Calculations on the recoil ejection of OH from the surface of a-HfO2 dosed with 2.5 HF per nm², starting from the bare surface (single 8.592 eV recoil event, entire OH fragment knocked perpendicularly away from the surface, initially held by 3 O–Hf bonds with its O atom 1.76 Å lower than the highest atom, lateral cell area 1.19 nm², 0 K) with r²SCAN molecular dynamics (remark: a learned potential made the glass) yield a force pulling the OH back (at 62.18 fs) of 0.40 eV/Å and a force pulling the OH back (at 76.51 fs) of 0.28 eV/Å.